Calculated properties

LDA run on IrCoHfSi2 (space group Cmme) (remark: doubtful: it includes the strain energy of another functional's geometry) finished: enthalpy of formation = -0.87 eV/atom
MACE-MPA-0 (machine-learned potential) run on HfNiSi2 (space group P4/mmm) finished: enthalpy of formation = -0.44 eV/atom
r2SCAN run on BaPbTi2O6 (space group P4/mmm) (remark: doubtful: it includes the strain energy of another functional's geometry) finished: enthalpy of formation = -2.98 eV/atom
SCAN run on WTaSe2Te2 (space group P-6m2) (remark: doubtful: it includes the strain energy of another functional's geometry) finished: enthalpy of formation = -0.42 eV/atom
revPBE run on TiBaF6 (space group P2/m) (remark: doubtful: it includes the strain energy of another functional's geometry) finished: enthalpy of formation = -3.02 eV/atom
MACE-MPA-0 (machine-learned potential) run on ZrHf3C3O (space group Pmmm) finished: enthalpy of formation = -1.46 eV/atom
PBE run on Mn3Sr4P5 (space group Amm2) finished: enthalpy of formation = -0.57 eV/atom
WC run on VTaC2 (space group P-6) (remark: doubtful: it includes the strain energy of another functional's geometry) finished: enthalpy of formation = -0.06 eV/atom
WC run on Pb6CdZnSe8 (space group P2/m) (remark: doubtful: it includes the strain energy of another functional's geometry) finished: enthalpy of formation = -0.47 eV/atom
r2SCAN run on Sn2CuCo (space group P-3m1) (remark: doubtful: it includes the strain energy of another functional's geometry) finished: enthalpy of formation = 0.07 eV/atom
PBE+D3(BJ) run on LiGaS2 (space group Pmmm) (remark: doubtful: it includes the strain energy of another functional's geometry) finished: enthalpy of formation = -0.71 eV/atom
r²SCAN+rVV10 run on AlY2ScO6 (space group P-6m2) finished: enthalpy of formation = -3.74 eV/atom
LDA run on B2NAs (space group P-6m2) (remark: doubtful: it includes the strain energy of another functional's geometry) finished: enthalpy of formation = 0.62 eV/atom
rev-vdW-DF2 run on Al6Cu5Rh (space group Pmmm) (remark: doubtful: it includes the strain energy of another functional's geometry) finished: enthalpy of formation = -0.34 eV/atom
PET-MAD-S 1.6 (machine-learned potential) run on SiC (space group P-6m2) (remark: doubtful: it includes the strain energy of another functional's geometry) finished: enthalpy of formation = 1.08 eV/atom [experiment: SiC (β, cubic, F-43m): formation enthalpy -65.3 kJ/mol, or -0.338 eV/atom (298 K)]
r²SCAN+SOC run on Ge2PbSiN4 (space group I-4) (remark: doubtful: it includes the strain energy of another functional's geometry) finished: enthalpy of formation = 0.07 eV/atom
r²SCAN+rVV10 run on Sn3Ni3Si (space group Cm) (remark: doubtful: it includes the strain energy of another functional's geometry) finished: enthalpy of formation = -0.20 eV/atom
PBE run on AgHgClBr (space group P3m1) (remark: doubtful: it includes the strain energy of another functional's geometry) finished: enthalpy of formation = -0.36 eV/atom
LDA run on GeTa2C2Sn (space group P3m1) finished: enthalpy of formation = 0.39 eV/atom
PBEsol run on HfGe3O8 (space group Immm) (remark: doubtful: it includes the strain energy of another functional's geometry) finished: enthalpy of formation = -2.12 eV/atom
LDA run on Sc2CdO4 (space group Fd-3m) (remark: doubtful: it includes the strain energy of another functional's geometry) finished: enthalpy of formation = -3.14 eV/atom
PBEsol run on Cd3SSeTe (space group P3m1) finished: enthalpy of formation = -0.39 eV/atom
PET-OMat-S (machine-learned potential) run on ZnMgSeTe (space group R3m) finished: enthalpy of formation = -0.84 eV/atom
PET-OMAD-S (machine-learned potential) run on MgB (space group P63/mmc) finished: enthalpy of formation = 0.23 eV/atom
LDA run on Au4Ge3 (space group R-3m) (remark: doubtful: it includes the strain energy of another functional's geometry) finished: enthalpy of formation = 0.11 eV/atom
MACE-MPA-0 (machine-learned potential) run on Mo3WN4 (space group P-6m2) finished: enthalpy of formation = -0.37 eV/atom
PBE run on CuMnAl2 (space group P4/mmm) finished: enthalpy of formation = -0.25 eV/atom
PBEsol run on Heusler TiRu2Al (space group Fm-3m) finished: enthalpy of formation = -0.72 eV/atom
PET-MAD-S 1.6+D3(BJ) (machine-learned potential) run on Al2GaBN4 (space group Cm) finished: enthalpy of formation = -0.93 eV/atom
LDA run on In3GaTe2Se2 (space group F222) finished: enthalpy of formation = -0.28 eV/atom
MACE-MPA-0 (machine-learned potential) run on NbTiSe4 (space group Cmmm) finished: enthalpy of formation = -0.81 eV/atom
PBEsol run on Pt3SnS6Se2 (space group P3m1) (remark: doubtful: it includes the strain energy of another functional's geometry) finished: enthalpy of formation = -0.43 eV/atom